Computed values

Crystal, Space group, Case, Theory, "Distance from Au to its nearest atom (at the core, charge 0) [Å]", "Löwdin charge of Au (at the core, charge 0) [e]", Distance of its best site from the core's centre (charge 0) [Å], Excess Voronoi volume of its best site in the clean core (charge 0) [%]
GaAs, "F-43m, No. 216", "Au replacing Ga at a full screw dislocation, Burgers vector 1/2⟨110⟩, line along ⟨110⟩, core structure: glide set, reconstructed with a double period, one defect per 16.0 Å of line", r²SCAN, 2.50, 0.68, 2.8, 5.6